1. CuPd (space group Pm-3m, No. 221), (111) surface plane, relaxed 1×1 slab with Cu and Pd terminations, thickness 15.5 Å, interlayer spacing at the cut 0.86 Å, Cu-terminated face, Cu at a depth of 1.38 Å from the outermost atom: DFT (r2SCAN) vertical shift from the bulk lattice site (positive towards the vacuum) 0.16 Å, displacement parallel to the surface from the ideal bulk site 0.00 Å, QTAIM atomic charge 0.21 e, minimum Cu-Pd distance 2.521 Å
2. NiGa (space group Pm-3m, No. 221), (111) surface plane, Ni termination, Ga site 0.29 Å deeper than the outermost atom, 16.6 Å slab with Ga-terminated back face, cleaved at a 0.83 Å interplanar gap, geometry optimized with 1×1 periodicity: DFT (r2SCAN) vertical shift from the bulk lattice site (positive towards the vacuum) 0.24 Å, displacement parallel to the surface from the ideal bulk site 0.00 Å, QTAIM atomic charge 0.26 e, minimum Ga-Ni distance 2.367 Å
3. Ti (space group P6_3/mmc, No. 194), non-close-packed step running along [1-100] on the (0001) surface, vicinal (11-29), 6.5 Å terraces, step height 1 ML, no reconstruction, avg. of 2 alternating steps, avg. over Ti sites with CN = 6 for r_cut = 3.41 Å: DFT (PBEsol) outward displacement from the bulk position normal to the vicinal surface -0.19 Å, mean bond strain with respect to the bulk crystal -3.5 %, centre of the occupied d band (εd − EF) -0.90 eV
4. Ti2AlC (space group P63/mmc), (11-20) surface, MAX-phase structure, 12.2 Å slab, relaxed in the 1×1 cell, cut between atomic planes 1.53 Å apart, with Ti, Al and C outermost on both sides, for the Al atom 0.49 Å below the outermost atom: DFT (r2SCAN) (remark: may depend on the slab's thickness; r2SCAN probably overstates the clean faces' magnetism) vertical shift from the bulk lattice site (positive towards the vacuum) -0.52 Å, displacement parallel to the surface from the ideal bulk site 0.32 Å, QTAIM atomic charge -0.80 e, minimum Al-Al distance 2.7 Å, local magnetic moment 0.01 μB
5. SrF2 (space group Fm-3m, No. 225), (211) surface plane, C1 fluorite lattice cleaved at a 1.18 Å interlayer gap, 15.4 Å slab relaxed with 1×1 in-plane periodicity, Sr and F in the outer layer of each face, for Sr located 2.24 Å below the highest surface atom: DFT (r2SCAN) (remark: the clean faces are a reconstruction, which may need heat to form) vertical shift from the bulk lattice site (positive towards the vacuum) -0.03 Å, displacement parallel to the surface from the ideal bulk site 0.06 Å, QTAIM atomic charge 1.72 e, minimum Sr-F distance 2.428 Å
6. W (space group Im-3m, No. 229), step kink (step edge ∥ [1-11]) on the (110) surface, kinked (15 10 -3) surface without reconstruction, kink separation 10.0 Å, terraces of width 8.8 Å, 7-coordinate tungsten atom counting bonds up to 3.28 Å: DFT (PBEsol) outward displacement from the bulk position normal to the vicinal surface -0.22 Å, mean bond strain with respect to the bulk crystal -3.7 %, centre of the occupied d band (εd − EF) -2.19 eV
7. NbAl3 (space group I4/mmm, No. 139), (101) surface plane, D022, 1×1 relaxed slab of 17.5 Å, cleavage between layers separated by 0.87 Å, both surfaces terminated by Al, values for a single face, Al site lying 2.50 Å under the outermost atom: DFT (r2SCAN) (remark: r2SCAN probably overstates the clean faces' magnetism) vertical shift from the bulk lattice site (positive towards the vacuum) 0.00 Å, displacement parallel to the surface from the ideal bulk site 0.00 Å, QTAIM atomic charge 0.33 e, minimum Al-Nb distance 2.677 Å
8. Rh (space group Fm-3m, No. 225), step edge parallel to [1-10] between (110) terraces, 7-fold coordinated Rh atom (neighbors within 3.20 Å) on the stepped (3 3 -1) surface with 5.7 Å wide terraces and unreconstructed single-layer steps: DFT (PBEsol) outward displacement from the bulk position normal to the vicinal surface -0.14 Å, mean bond strain with respect to the bulk crystal -2.0 %, centre of the occupied d band (εd − EF) -2.35 eV
9. VAl3 (space group I4/mmm), (110) surface, D022 structure, 15.9 Å slab, relaxed in the 1×1 cell, cut between atomic planes 1.32 Å apart, with Al outermost on one side and V and Al on the other, on the side cut with Al outermost, for the V atom 1.26 Å below the outermost atom: DFT (r2SCAN) (remark: r2SCAN probably overstates the clean faces' magnetism) vertical shift from the bulk lattice site (positive towards the vacuum) 0.01 Å, displacement parallel to the surface from the ideal bulk site 0.00 Å, QTAIM atomic charge 0.17 e, minimum V-Al distance 2.65 Å, local magnetic moment 0.02 μB
10. CoSi (space group P2_13, No. 198), (110) surface plane, B20 structure, 15.5 Å slab, relaxed in the 1×1 cell, cut between atomic planes 0.39 Å apart, with Si outermost on both sides, for the Co atom 0.62 Å below the outermost atom: DFT (r2SCAN) (remark: r2SCAN probably overstates the clean faces' magnetism) vertical shift from the bulk lattice site (positive towards the vacuum) -0.07 Å, displacement parallel to the surface from the ideal bulk site 0.07 Å, QTAIM atomic charge -0.42 e, minimum Co-Si distance 2.25 Å, local magnetic moment 0.68 μB
11. SrTiO3 (space group Pm-3m, No. 221), (111) surface plane, cubic perovskite structure, 15.8 Å slab, relaxed in the 1×1 cell, a cut that shares one atomic plane's atoms between the two sides, with O outermost on one side and Sr and O on the other, on the side cut with O outermost, for the Ti atom 1.11 Å below the outermost atom: DFT (r2SCAN) (remark: in r2SCAN the structure is unstable, or nearly so, even before it's strained; may depend on the slab's thickness) vertical shift from the bulk lattice site (positive towards the vacuum) -0.23 Å, displacement parallel to the surface from the ideal bulk site 0.08 Å, QTAIM atomic charge 2.12 e, minimum Ti-O distance 1.686 Å
12. Pt2Si (space group I4/mmm), (001) surface, 17.9 Å slab, relaxed in the 1×1 cell, cut between atomic planes 1.49 Å apart, with Si outermost on one side and Pt on the other, on the side cut with Si outermost, for the Pt atom 1.40 Å below the outermost atom: DFT (r2SCAN) vertical shift from the bulk lattice site (positive towards the vacuum) 0.04 Å, displacement parallel to the surface from the ideal bulk site 0.00 Å, QTAIM atomic charge -0.92 e, minimum Pt-Si distance 2.416 Å